Simulation summary

crystal of CuGaSe2 with cadmium doping of 10^17.9 per cm³, thermally annealed at 400 °C following 900 °C growth at anion share 1 and copper share 1 under hydrogen at 10^−2 bar
functional: VASP (PBEsol)
supersaturation (μ − μ_sat): -0.890 eV

4H-SiC, doped with 10^20.6 cm⁻³ Ga, grown at 2200 °C with anion share 1
functional: VASP (PBEsol with hybrid band edges)
supersaturation (μ − μ_sat): 0.874 eV

crystal of InP with magnesium doping of 10^17.05 per cm³, thermally annealed at 600 °C following 800 °C growth at anion share 0.7 under hydrogen at 10^−4 bar
functional: HSE (33% exact exchange) defect and phase energies in mass action
supersaturation (μ − μ_sat): -0.499 eV

CuScO2, doped with 10^19.95 cm⁻³ Zn, grown at 1100 °C with anion share 1 and copper share 1
functional: HSE06 defect energies in mass-action equilibrium
supersaturation (μ − μ_sat): 0.146 eV

950 °C-grown CuGaS2 + 39% CuAlS2 alloy (anion share 1, Cu share 1, P dopant at 10^19 atoms/cm³)
functional: VASP (PBEsol)
supersaturation (μ − μ_sat): 0.513 eV

500 °C-annealed ZnTe with a MgTe content of 20% and lithium doping of 10^18 cm⁻³ (growth conditions: 800 °C, anion share 1, 10^−1 bar hydrogen)
functional: HSE (33% exact exchange) defect and phase energies in mass action
supersaturation (μ − μ_sat): -0.560 eV

GaAs–AlAs mixed crystal with 17% AlAs and Be impurities at a density of 10^20.65 cm⁻³ (growth conditions: 900 °C, anion share 0.7)
functional: VASP (PBEsol with hybrid band edges)
supersaturation (μ − μ_sat): 0.0431 eV

ZnTe with P impurities at 10^17.65 cm⁻³, grown at 450 °C under conditions corresponding to 0.35 on a scale from anion-poor (0) to anion-rich (1)
functional: HSE (33% exact exchange) defect and phase energies in mass action
supersaturation (μ − μ_sat): -0.0401 eV